compound	symmetry	system	theory	remark	result
eta-Ti3N2	-	-	DFT-HSE06	without LO-TO splitting	top zone-centre optical mode 567 cm-1
ZnSn2MgSe4	P-42m	-	EV93	-	hole conductivity effective mass (directional harmonic mean) 0.514 m0
Ba2O5I	C2	-	DFT-HSE06	-	formation enthalpy -1.6 eV per atom
RhAsSe	P213	+1.5% biaxial strain in the (111) plane, other dimensions held	DFT-r2SCAN	-	static dielectric constant 23